Calculated properties

Within optB88-vdW//r²SCAN+rVV10, the reaction [C2H5O]* + MoOCl4 → Cl* + [C2H5O]MoOCl3 at a full inhibitor layer of ethanol (bound by EtOH + OH* → C2H5O* + H2O; 3.4 per nm²) on a-SiO2 with an OH site density of 4.1 sites/nm² (slab cell with a surface area of 1.45 nm²) (remark: not checked against measurements; an unconfirmed saddle; one patch of a glass that a learned potential made; the slab has a lower form) is found to have a transition-state energy relative to the separated reactants of 0.30 eV and an activation energy from the adsorbed state of 1.15 eV.
the gas-phase reaction Mg(iPr)Cl → MgCl + iPr was studied in ωB97M-V//PBE0-D3(BJ) (remark: not checked against measurements), where its BDE_298 equals 220.4 kJ mol⁻¹, its Gibbs free energy of reaction at 298 K and 1 bar equals 172 kJ mol⁻¹, its Gibbs free energy of reaction at 500 K and 1 bar equals 139 kJ mol⁻¹ and its Gibbs free energy of reaction at 700 K and 1 bar equals 105 kJ mol⁻¹.
Within r²SCAN+rVV10, the band of the antisymmetric deformation of CH3 bonded to N (mixed with the antisymmetric deformation of CH3 bonded to C; scissor of CH2 bonded to C and N; 6 modes per cell) at the reacting site after the step N-H* + Hf(NEtMe)4 → N-Hf(NEtMe)3* + HNEtMe on (0001) face of beta-Si3N4 carrying 6.0 NH2 sites and 6.0 NH sites per nm² (A_cell = 1.5 nm²) (remark: not checked against measurements; the product may have lower forms) is found to have an IR intensity per cell with the field normal to the surface of 8.6 km/mol.
a single N-for-O substitution in amorphous-phase In2O3 (O site, pre-defect bonds to In of 2.09/2.10/2.17 Å, E_F = E_C, vs. ½N2 and ½O2) was studied in r2SCAN meta-GGA (remark: a learned potential made the glass; not checked against measurements, and a related check on crystals missed; one site in one model; in a larger cell the conduction band may take its electrons), where its defect formation energy E^f[X^q] for q = -1 equals 4.89 eV.
CoCp2 adsorbed on TiN(111), with a full layer of O in the places of the next N (not dissociated, surface concentration 1.08E14 cm-2) was studied in vdW-DF2 (remark: not checked against measurements; an idealized termination), where its E_ad (negative values indicate attraction to the surface) equals -1.42 eV.
Trimethylgallium adsorbed on a full inhibitor layer of (dimethylamino)trimethylsilane (bound by SiMe3(NMe2) + H* → SiC3H9* + C2H7N; 2.7 per nm²) on a-Al2O3 with an OH site density of 7.2 sites/nm² (slab cell with a surface area of 1.11 nm²) was studied in r²SCAN+rVV10 (remark: one patch of a glass that a learned potential made; the slab has a lower form), where its shortest distance from the molecule's Ga to an inhibitor's H equals 2.69 Å, its vertical distance of the precursor's Ga above the undisturbed layer's highest heavy atom equals 0.3 Å and its net charge of the adsorbed molecule by Bader charge analysis equals 0.01 e.
A C atom (in C6H18HfN3; bonded to 3 H and N; C-N 1.47 Å) of the adsorbed product of the step O-H* + Hf(NMe2)4 → O-Hf(NMe2)3* + HNMe2 on InGaZnO4 (amorphous, 6.9 surface OH per nm²) (0.86 nm⁻² coverage) was studied in r²SCAN on r²SCAN+rVV10 geometries (remark: one small patch, and a learned potential made the glass; the surface is metastable, as it has a lower form; the product may have lower forms), where its ground-state Bader charge of C equals 0.31 e, its C Bader charge (core-hole state, incl. hole charge) equals -0.78 e and its ΔN_Bader of the adsorbate (core-hole state minus ground state, overestimates charge transfer) equals 0.15.
CuSb2Y (P4/nmm) (r²SCAN geometry) was studied in LAK, where its average carrier speed at the Fermi level equals 9.95 ×10⁵ m/s.
Within r²SCAN+rVV10//rev-vdW-DF2, dissociation of adsorbed CH3OH into adsorbed CH2OH and an adsorbed H atom on Si-terminated PtSi(011) (axes b < a < c) (remark: the same calculation in rev-vdW-DF2 missed its lab check) is found to have a transition-state energy relative to the adsorbed reactant of 1.58 eV and a transition-state energy relative to the gas-phase reactant of 0.55 eV.
Within PBE0-D3(BJ)//ωB97X-D3(BJ), the Si(OSiH3) + Cl⁺ + 2e⁻ channel in the electron ionization of gas-phase SiCl(OSiH3) (remark: not checked against measurements) is found to have a thermochemical reaction threshold ΔE(0 K) of 17.58 eV.
In the lab, SiC (3C, F-43m) shows a defect level above the valence band of 0.344 eV (for Ga, 300 K, acceptor) and a defect level above the valence band of 343 meV (single crystal, for Ga, acceptor, cubic site, photoluminescence). The point defect Ga_C in 3C-silicon carbide (F-43m) was studied in r²SCAN with HSE06 band edges (remark: this method missed its lab check), where its (2+/+) double donor level above the valence band equals 0.86 eV, its (2+/+) double donor level below the conduction band equals 1.36 eV, its (+/0) donor level above the valence band equals 1.31 eV, its (+/0) donor level below the conduction band equals 0.91 eV, its (0/−) acceptor level above the valence band equals 1.79 eV and its (0/−) acceptor level below the conduction band equals 0.43 eV.
Within optB88-vdW//rev-vdW-DF2, the (100) surface of NiSi (Pnma) (outer planes as cut: Si/Si/Ni/Ni at depths of 0.0/0.7/1.6/1.7 Å, axes: 5.2 × 3.4 × 5.6 Å) (remark: not checked against measurements) is found to have an E_surf (at mid-range chemical potentials) of 2.19 J/m^2.
Within r2SCAN meta-GGA, an In atom (bonded to 5 O; 3.35 Å from the defect) at interstitial H (charge -1; as H on metal; nearest metals Ga at 1.5 Å, Ga at 2.8 Å, Ga at 3.1 Å, Ga at 3.3 Å and In at 3.4 Å) in amorphous indium gallium oxide with an atomic In:Ga ratio of 1:5 (remark: such values missed their lab check, which had only other elements; a learned potential made the glass; usually not the lowest form at this charge) is found to have a ¹¹⁵In NMR quadrupolar coupling parameter C_Q of -306 MHz and an EFG asymmetry parameter η of 0.49.
an adlayer of atomic Si on Co(0001) (0.85 nm² cell) was studied in r²SCAN+rVV10//rev-vdW-DF2 (remark: not checked against measurements; its magnetic state may differ from rev-vdW-DF2's), where its mean reaction energy per adsorbate for forming the adlayer from SiH4(g) and H2(g), at 11.8 nm⁻² equals -0.81 eV, its mean reaction energy per adsorbate for forming the adlayer from SiH4(g) and H2(g), at 14.1 nm⁻² equals -0.73 eV and its mean reaction energy per adsorbate for forming the adlayer from SiH4(g) and H2(g), at 18.8 nm⁻² equals -0.41 eV.
Within HSE06 hybrid DFT, missing O atom with 2 H atoms added, near the boundary of amorphous HfO2 on amorphous InGaZnO4 (5.7 angstroms inside the HfO2 (amorphous) from interface 1) (remark: one site in one model; a lower structure may be missing; the passivant doesn't stay bonded at the defect; includes a wider rearrangement of the stack; not checked against measurements) is found to have an energy change on passivation, atoms exchanged with H2 molecules, Fermi level at midgap of amorphous InGaZnO4 (negative if exothermic) of -4.18 eV.
Within CCSD(T)//ωB97X-D3(BJ), gaseous TiCl2I (name: dichloroiodotitanium) (remark: not checked against measurements) is found to have an EA_adiab of 2.18 eV.